Computed values

According to PET-OMat-S (machine-learned potential), Fe4O3S3 [R32] (remark: not the ground state; without LO-TO splitting) has a highest Γ-point phonon frequency of 495 cm-1.
According to optB88-vdW, calcium ruthenium niobium oxide (Ca2RuNbO6) [No. 123] (at 1.5 GPa) has an average DOS within approximately ±0.2 eV of the Fermi level of 0.309 states/eV per atom, a spin polarization near E_F of 4.60 % and a highest spin moment of any atom of 0.217 μB.